| crystal | system | method | length of the new Si-O bond in the product [Å] | length of the new O-H bond in the product [Å] |
|---|---|---|---|---|
| α-quartz SiO2(10-10) with 7.6 × 10¹⁴ vicinal silanols cm⁻² | etch step (*O)3Si(OH) + H2O(g) + H2O(g) → (*O)2Si(OH)2 + *OH + H2O(g) (H2O breaking the Si-O back bond, with a second H2O as the proton's relay), 1.31 nm² cell | r²SCAN+rVV10 | 1.67 | 0.99 |